r2SCAN+rVV10 run on (101̄0) face of AlN whose topmost Al atoms each carry one OH and whose topmost N atoms each carry one H, band of the Al-O stretch of OH bonded to Al (mixed with the bend of OH bonded to Al; 3 modes per cell) at the reacting site before the step O-H* + SiMe3(NMe2) → O-SiMe3* + HNMe2, 0.9 nm² cell (remark: not checked against measurements) finished: infrared intensity (per cell, field normal to the surface) = 200 km/mol
rev-vdW-DF2//r2SCAN+rVV10 run on NH₂/H-terminated Si(100)-(2×1) (one of each per dimer, all NH₂ on one side of the row), etch step (*Si)2(*SiH)Si(NH2) + HF(g) + HF(g) → (*Si)2(*SiH)SiF + HF(g) + NH3(g) (HF replacing NH2, with a second HF as the proton's relay), 1.18 nm² cell (remark: r2SCAN+rVV10 missed its lab check on barriers; a higher saddle may lie on the way; the saddle covers only a later part of the step; the saddle covers only part of the step) finished: reverse barrier (from the adsorbed products) = 0.21 eV
ωB97X-D3(BJ) run on protonolysis reaction TaCl₄I(g) + HI(g) → TaCl₃I₂(g) + HCl(g) finished: activation entropy at 298 K and 1 bar (from separated reactants, singlet path) = -153.5 J/(mol K), zero-point contribution to the activation enthalpy (from separated reactants, singlet path) = -2.7 kJ/mol
HSE06 run on zircon (ZrSiO₄), Mo_Si finished: emission width at 300 K (electron capture at charge +2) = 0.83 eV
HSE06 ΔSCF on r2SCAN+rVV10 geometries run on clean InP(110), C atom (bonded to H and 2 C) of intact adsorbed hexafluoroacetylacetone (enol), coverage 0.68 per nm² (remark: its lab check passed, but had no case like this) finished: core-level C 1s binding energy (from the vacuum level of the adsorbate-free surface, calibrated to one measured line) = 289.07 eV
transition-state theory on r2SCAN+rVV10 run on OH/H-terminated Si₀.₅Ge₀.₅(100) (OH on Si and H on Ge in each dimer, alternating sides of the row), etch step (*GeH)(*Si)2Si(OH) + HBr(g) → (*GeH)(*Si)2SiBr + H2O(g) (HBr replacing OH), at the Si that starts bonded to O at 1.66, Si at 2.35, Si at 2.36 and Ge at 2.47 Å, whose 1.66 Å bond breaks, 1.22 nm² cell (remark: this method missed its lab check on barriers; one random arrangement of the alloy) finished: log10 of the rate of crossing the barrier in s⁻¹ (from the gas at 1 Torr, per free site, 25 °C) = -3.2, log10 of the rate of crossing the barrier in s⁻¹ (from the gas at 1 Torr, per free site, 250 °C) = -0.8, log10 of the rate of crossing the barrier in s⁻¹ (from the gas at 1 Torr, per free site, 600 °C) = 0.5, log10 of the rate constant of crossing the barrier in s⁻¹ (from the adsorbed state, 25 °C) = -0.1, log10 of the rate constant of crossing the barrier in s⁻¹ (from the adsorbed state, 250 °C) = 5.3, log10 of the rate constant of crossing the barrier in s⁻¹ (from the adsorbed state, 600 °C) = 8.2
RPBE//r2SCAN+rVV10 run on amorphous SiO₂ surface with an F coverage of 4.1 nm⁻², etch step (*O)SiF3 + Cl2(g) → *OCl + SiClF3(g) (Cl2 breaking the last Si-O back bond; once the site has reacted with 1 HF), at a site where one Si atom starts bonded to F at 1.56, F at 1.56, F at 1.57, O at 1.60 Å, 1.45 nm² cell (remark: r2SCAN+rVV10 missed its lab check on barriers; a lower path may exist; one patch of a glass that a learned potential made; one site of one small amorphous model; the surface is metastable, as it has a lower form) finished: activation barrier (from the adsorbed state) = 3.46 eV, transition-state energy (relative to the separated reactants) = 3.58 eV, reverse barrier (from the adsorbed products) = 2.30 eV, overall barrier (largest rise from any state to a later one, desorption included) = 3.58 eV
r2SCAN+rVV10 run on isolated In adatom on single-layer hexagonal BN finished: distance to the nearest N atom (at its lowest site) = 2.99 Å, height above the clean surface's outermost atom (at its lowest site) = 3.02 Å, Bader charge (at its lowest site) = 0.06 e, magnitude of its Hirshfeld spin moment (at its lowest site) = 0.81 μB
RPBE//r2SCAN+rVV10 run on F/Cu(100) with 3.9 F atoms nm⁻² adsorbed on the originally clean surface, removal of one surface atom as CuF2(g), 1.01 nm² cell (remark: not checked against measurements; an upper bound) finished: removal energy (at the easiest site found, with any ligands taken from the surface) = 2.60 eV
r2SCAN run on a-In-Ga-Zn-O (In:Ga:Zn = 3:1:1) containing an O_i defect, at a site where it rests at charge 0 as a peroxide ion, with O bonded to Zn at 1.99 Å, In at 2.18 Å, and O bonded to In at 2.15 Å, In at 2.24 Å, In at 2.64 Å (remark: a learned potential made the glass; not checked against measurements, and a related check on crystals missed; a single hole may be bound too weakly; one site in one model; includes a lasting rearrangement of the glass) finished: effective correlation energy U = -0.79 eV
r2SCAN+rVV10 run on pristine ruthenium (0001) substrate, O atom (bonded to C, and to Ru of the surface; one of 4 alike) of intact adsorbed dicobalt hexacarbonyl tert-butylacetylene, coverage 0.63 per nm² (remark: partly dissociated, with a bond stretched by over 18%) finished: bond length O-C = 1.24 Å, bond length O-Ru (to the surface) = 2.15 Å, height above the adsorbate-free surface's top heavy atom = 2.1 Å
binary-encounter-Bethe (BEB) theory on G0W0 levels//ωB97X-D3(BJ) run on gaseous HfF4(NHMe2), name: (dimethylamine)tetrafluorohafnium (remark: not checked against measurements) finished: peak total electron-impact ionization cross section = 16.2 Å², electron energy at the peak of the ionization cross section = 98 eV
B3LYP-D4/C-PCM run on third activated complex of the reaction in which an aqueous HF₂⁻ ion breaks the hafnium–oxygen bond of the HfO₂ model compound Hf(OH)F₂-OHf(OH)₃, 3 further explicit waters, etchant at 1 mol/L, a path on which the metal first binds the new group; at this point: Hf-O breaks finished: Hf-O distance (bond to the leaving group) = 2.831 Å, magnitude of the imaginary frequency = 96 cm-1
HSE06 ΔSCF on r2SCAN geometries run on C-type Sc₂O₃, nearest-neighbor Al_Sc–V_O pair, charge 0, on the Sc site with 6 O at 2.12 Å, atom: Al with 5 O at 1.90 to 1.97 Å, part of the defect (remark: such values missed their lab check, which had only other elements) finished: core-level Al 2p binding-energy shift (relative to Al on Sc's site at charge 0) = -0.45 eV
HISS + transition-state theory with r2SCAN prefactors run on an O vacancy in amorphous InGaZnO4 of low density (5.24 g/cm³), 168-atom sample no. 2 (remark: a learned potential made the glass; not checked against measurements) finished: log10 of the defect's diffusivity in cm²/s (charge +2, at 100 °C) = -24.2, log10 of the defect's diffusivity in cm²/s (charge +2, at 200 °C) = -19.5, log10 of the defect's diffusivity in cm²/s (charge +2, at 300 °C) = -16.5, log10 of the defect's diffusivity in cm²/s (charge +2, at 400 °C) = -14.4
rev-vdW-DF2 run on bare Ni(111), ordered monolayer of the phosphonic acid C8H19O3P (R-PO(OH)2 → RPO3* + H2, R = octyl), 3.85 molecules per nm², 1 per cell (remark: this kind of calculation missed its lab check; such tilts were far too large) finished: tilt of the tails from the surface normal = 47 degrees